TiVGe (I4/mmm) (+0.5% uniaxial strain along [100]) was studied in r²SCAN, where its density of states within about 0.2 eV of the Fermi level equals 0.520 states/eV per atom, its energy relative to the unstrained cell equals 0.043 meV/atom and its uniaxial stress, positive in tension equals 0.194 GPa. LaMo₂Si₂N (I4/mmm, no. 139) was studied in HSE06, where its density of states within about 0.2 eV of the Fermi level equals 0.167 states/eV per atom. SrPt₂Cd₃ (P6/mmm, no. 191) was studied in r²SCAN, where its density of states within about 0.2 eV of the Fermi level equals 0.355 states/eV per atom, its shear modulus (Hill average) equals 32.56 GPa, its Young's modulus (Hill average) equals 86.61 GPa, its elastic constant C11 equals 107.3 GPa, its elastic constant C12 equals 52.85 GPa and its elastic constant C13 equals 77.48 GPa. Within r²SCAN, TiSi2-type titanium digermanide (-1% biaxial strain in the (001) plane) is found to have a density of states within about 0.2 eV of the Fermi level of 0.339 states/eV per atom, an energy relative to the unstrained cell of 2.317 meV/atom and a mean in-plane stress, positive in tension of -2.324 GPa. Within PBEsol, FeNi2MgN (P4/mmm) is found to have a density of states within about 0.2 eV of the Fermi level of 0.632 states/eV per atom, a spin polarisation near the Fermi level of 33.45 %, a shear modulus (Hill average) of 86.69 GPa, a Young's modulus (Hill average) of 225.5 GPa, an elastic constant C11 of 329.0 GPa and an elastic constant C12 of 111.7 GPa. Within LDA+SOC, MoPt₃ (R3̄m, no. 166) is found to have a density of states within about 0.2 eV of the Fermi level of 0.911 states/eV per atom. MnSnS₄ (P2/m, no. 10) (+4.5% shear strain between [010] and [001]) was studied in rev-vdW-DF2+SOC, where its density of states within about 0.2 eV of the Fermi level equals 0.151 states/eV per atom, its largest spin moment on one atom equals 2.883 μB and its largest orbital moment on one atom, in size equals 0.003 μB. V₂O (P3̄m1, no. 164) was studied in LDA, where its density of states within about 0.2 eV of the Fermi level equals 0.678 states/eV per atom and its mean Fermi velocity equals 2.599 10⁵ m/s. Within HISS, InAg₃ (Pmmm, no. 47) is found to have a density of states within about 0.2 eV of the Fermi level of 0.252 states/eV per atom and a mean Fermi velocity of 12.66 10⁵ m/s. Within r²SCAN, CuNb₂Sb₃ (P4̄m2, no. 115) is found to have a density of states within about 0.2 eV of the Fermi level of 0.549 states/eV per atom, a shear modulus (Hill average) of 79.24 GPa, a Young's modulus (Hill average) of 197.1 GPa, an elastic constant C11 of 200.1 GPa, an elastic constant C12 of 97.32 GPa and an elastic constant C13 of 80.43 GPa. BaMgAu (P4/nmm) was studied in PBEsol, where its density of states within about 0.2 eV of the Fermi level equals 0.735 states/eV per atom, its shear modulus (Hill average) equals 10.52 GPa, its Young's modulus (Hill average) equals 27.74 GPa, its elastic constant C11 equals 51.76 GPa, its elastic constant C12 equals 26.89 GPa and its elastic constant C13 equals 22.28 GPa. Zr3NbN2 (Amm2) was studied in TPSS, where its density of states within about 0.2 eV of the Fermi level equals 0.430 states/eV per atom. GeV2C2Sn (P3m1) was studied in r2SCAN+SOC, where its density of states within about 0.2 eV of the Fermi level equals 0.718 states/eV per atom, its largest spin moment on one atom equals 2.113 μB and its largest orbital moment on one atom, in size equals 0.043 μB. Within revTPSS, Ag₂ZnSn (Cmmm, no. 65) is found to have a density of states within about 0.2 eV of the Fermi level of 0.315 states/eV per atom. Ti₂InN MAX phase was studied in AM05, where its density of states within about 0.2 eV of the Fermi level equals 0.544 states/eV per atom. Within r2SCAN-L, Ir₄Ga₃Ge (P4/mmm, no. 123) is found to have a density of states within about 0.2 eV of the Fermi level of 0.309 states/eV per atom. Within MS2, IrRhCdGa (F-43m) is found to have a density of states within about 0.2 eV of the Fermi level of 0.290 states/eV per atom and a mean Fermi velocity of 7.952 10⁵ m/s. Y₂VCu₃ (R3̄m, no. 166) was studied in PBEsol, where its density of states within about 0.2 eV of the Fermi level equals 1.009 states/eV per atom, its spin polarisation near the Fermi level equals 1.72 %, its shear modulus (Hill average) equals 29.22 GPa, its Young's modulus (Hill average) equals 78.92 GPa, its elastic constant C11 equals 116.4 GPa and its elastic constant C12 equals 68.02 GPa. LaScNiCu (Amm2, no. 38) (on the lattice of LaYNiCu) was studied in PBEsol, where its density of states within about 0.2 eV of the Fermi level equals 0.925 states/eV per atom, its Drude plasma energy (mean over directions) equals 3.507 eV and its resistivity times mean free path, ρλ (mean over directions) equals 13.86 10⁻¹⁶ Ω m². SnCGeSi5 (Pmm2) was studied in r2SCAN+D3(BJ), where its density of states within about 0.2 eV of the Fermi level equals 0.059 states/eV per atom. NbW (P4/nmm, no. 129) was studied in MS1, where its density of states within about 0.2 eV of the Fermi level equals 0.563 states/eV per atom and its mean Fermi velocity equals 7.666 10⁵ m/s. Au3Al (P63/mmc) was studied in AM05, where its density of states within about 0.2 eV of the Fermi level equals 0.313 states/eV per atom. VWCN (P3m1, no. 156) (+1.6% uniaxial strain along [11-20], other dimensions held) was studied in r²SCAN, where its density of states within about 0.2 eV of the Fermi level equals 0.188 states/eV per atom, its mean Fermi velocity equals 2.782 10⁵ m/s, its energy relative to the unstrained cell equals 5.003 meV/atom and its uniaxial stress, positive in tension equals 10.32 GPa. Within PBEsol, In4BAs5 (R3m) (on the lattice of Ga4BAs5) is found to have a density of states within about 0.2 eV of the Fermi level of 0.086 states/eV per atom. Within r2SCAN-L, rocksalt indium phosphide (-2.25% uniaxial strain along [111], other dimensions held) is found to have a density of states within about 0.2 eV of the Fermi level of 0.519 states/eV per atom, a mean Fermi velocity of 6.621 10⁵ m/s, an energy relative to the unstrained cell of 4.426 meV/atom and a uniaxial stress, positive in tension of -2.983 GPa. Nb₃S₅Se (P3m1, no. 156) was studied in r2SCAN+rVV10, where its density of states within about 0.2 eV of the Fermi level equals 0.924 states/eV per atom. full-Heusler MnCo₂Al was studied in HSE12s, where its density of states within about 0.2 eV of the Fermi level equals 0.251 states/eV per atom, its spin polarisation near the Fermi level equals -5.83 % and its largest spin moment on one atom equals 4.273 μB. Sc₄GeSe₂S (P2/m, no. 10) was studied in LDA, where its density of states within about 0.2 eV of the Fermi level equals 0.389 states/eV per atom. Within BLYP, Sc4C2SbAs (P-6m2) is found to have a density of states within about 0.2 eV of the Fermi level of 0.334 states/eV per atom. WAl₂ (Cmcm, no. 63) was studied in LAK, where its density of states within about 0.2 eV of the Fermi level equals 0.229 states/eV per atom. Within LDA, cubic niobium-tin (+1.6% uniaxial strain along [001], other dimensions held) is found to have a density of states within about 0.2 eV of the Fermi level of 1.409 states/eV per atom. Within HSE06, Y₂PdSn (Amm2, no. 38) is found to have a density of states within about 0.2 eV of the Fermi level of 0.427 states/eV per atom and a mean Fermi velocity of 4.214 10⁵ m/s.